DFT results

| Crystal | Space group | System | Theory | Remark | Result | experiment |
|---|---|---|---|---|---|---|
| Bi3GaO | Pm-3m, cubic | - | PBEsol | - | mean atomic volume 23.8 Å³ per atom | - |
| ordered InAs0.25P0.25Sb0.5 | I-4, tetragonal | +1% [001] uniaxial strain | MACE-MPA-0+D3(BJ) (machine-learned potential) | - | minimum optical phonon frequency ω_min at the Γ point (imaginary modes negative) 41.32 1/cm | - |
| K2TlTaSe4 | I-42m | -2.4% biaxial strain in the (001) plane | PBEsol | - | minimum optical phonon frequency ω_min at the Γ point (imaginary modes negative) 41.45 1/cm; one-third of the trace of the high-frequency dielectric tensor 5.982; zero-frequency electronic refractive index (directional average) 2.446; Δn (ne − no) 0.428 | - |
| La2O3 | Pnma, orthorhombic | - | r2SCAN | - | one-third of the trace of the high-frequency dielectric tensor 4.702; zero-frequency electronic refractive index (directional average) 2.168 | La2O3 (P-3m1): electronic permittivity = 4 (from refractive index squared), refractive index = 2 |
| Zr3Se2Te4 | P-3m1, trigonal | - | rVV10 | - | B0 31 GPa | - |
| ordered SnS0.25Se0.5Te0.25 | P4mm, tetragonal | - | PET-MAD-S 1.6 (machine-learned potential) | without LO-TO splitting | highest-frequency Γ mode without LO–TO splitting 223 1/cm | - |
| NbAlCo4 | F-43m | - | r2SCAN | doubtful | mean atomic volume 12.5 Å³ per atom | - |
| CaScP | P4/nmm, tetragonal | - | r2SCAN | doubtful | electrical resistivity at 300 K 90.0 micro-ohm cm | - |
| HfZrMoIr | F-43m, cubic | - | PBEsol | without LO-TO splitting | highest-frequency Γ mode without LO–TO splitting 201 1/cm | - |
| Pb4SnS3Se2 | Imm2, orthorhombic | - | PET-OMAD-S (machine-learned potential) | without LO-TO splitting | highest-frequency Γ mode without LO–TO splitting 205 1/cm | - |
| RbAgSc2S4 | P-6m2 | - | PBEsol | - | minimum optical phonon frequency ω_min at the Γ point (imaginary modes negative) -26.25 1/cm; one-third of the trace of the high-frequency dielectric tensor 7.245; zero-frequency electronic refractive index (directional average) 2.692; Δn (ne − no) -0.307 | - |
| Nb2VCN2 | Amm2 | - | optPBE-vdW | - | mean atomic volume 10.5 Å³ per atom | - |
| InGa6P5As2 | R3m, rhombohedral | - | GFN1-xTB (tight binding) | - | minimum optical phonon frequency ω_min at the Γ point (imaginary modes negative) 28.44 1/cm | - |
| LaSeO3Cl | P2_1/m, monoclinic | - | r2SCAN+D4 | - | mean atomic volume 23.3 Å³ per atom | - |
| Ti3WCN | Imm2, orthorhombic | - | PBEsol | - | DOS within ~0.2 eV of EF 0.438 states/eV per atom; GH 110.0 GPa; aggregate Young's modulus Y (VRH) 280.4 GPa; direction-averaged Drude plasma frequency 3.302 eV; orientation-averaged ρλ product 16.86 10⁻¹⁶ Ω m²; ν_VRH 0.275 | - |
| ordered ScIn0.5Ga0.5O3 | P-3m1, trigonal | P = 1.5 GPa | r2SCAN | without LO-TO splitting | highest-frequency Γ mode without LO–TO splitting 671 1/cm | - |
| FeB-type HfSi | - | [010]–[100] shear strain: +3.38% | optPBE-vdW | - | DOS within ~0.2 eV of EF 0.230 states/eV per atom; E(ε) − E(0) 8.631 meV atom⁻¹; shear stress 4.727 GPa | - |
| Nb2W2CN | I-4m2, tetragonal | - | TPSS | - | DOS within ~0.2 eV of EF 0.394 states/eV per atom | - |
| Ru2O3 | C2/c, monoclinic | - | PBEsol | - | DOS within ~0.2 eV of EF 0.686 states/eV per atom | - |
| NaAu2Cl3 | I4/mmm | - | HSE06 | doubtful: it relaxed to a cell whose proportions differ from the given one's by over 8% | computed smallest direct gap 3.496 eV; mh* (harmonic average over directions) 1.005 m_e; GH 6.11 GPa; aggregate Young's modulus Y (VRH) 15.94 GPa; C11 5.05 GPa; C12 3.03 GPa | - |
| Ti3RhMnCo | I4/mmm | - | MGGAC | - | DOS within ~0.4 eV of EF 0.511 states/eV per atom; spin polarisation near the Fermi level 47.32 %; largest single-site spin moment (m_max) 1.334 μ_B | - |
| Ag4Al | I4/m, tetragonal | - | optPBE-vdW | - | E_form -0.04 eV per atom | - |
| RhNiP | P-62m, hexagonal | - | AM05 | doubtful: it includes the strain energy of another functional's geometry | E_form -0.71 eV per atom | - |
| Fe2AgAl3 | P4/mmm, tetragonal | - | HSE06 | - | computed band gap 0.00 eV | - |